unsupported 4-cation-layer (111) slab cleaved from ferroelectric o-HfO<sub>2</sub> (Pca21), polar axis [001], coverage of 4 H<sub>2</sub>O per 45 Å² on each face, with 1 H⁺ per 45 Å² shifted from the positive face to the negative face
functional: one-shot HSE06 on r2SCAN+rVV10 orbitals and geometries
remark: not checked against measurements
surface energy σ (mean of both faces, relative to the crystal and free H2O at 0 K): -0.20 J m⁻²
total energy referenced to the bulk monoclinic (P21/c) crystal and isolated H<sub>2</sub>O molecules at T = 0 K: 3.1 meV per cation
energy of the uncleaved crystal above the bulk monoclinic phase (space group P21/c): 71.9 meV per cation
reaction energy per cell of the bare film taking up H<sub>2</sub>O (negative when exothermic): -8.528 eV

a free-standing (100) film of 6 cation layers cut from β (C2/m) Ga2O3, indexed on a 12.2 × 3.0 × 5.8 Å cell, bare
functional: r2SCAN on r2SCAN+rVV10 geometries
remark: not checked against measurements
surface energy σ (mean of both faces): 0.67 J m⁻²
energy relative to the bulk β (C2/m) phase: 123.9 meV per cation
magnitude of the vacuum potential step across the slab: 0.00 eV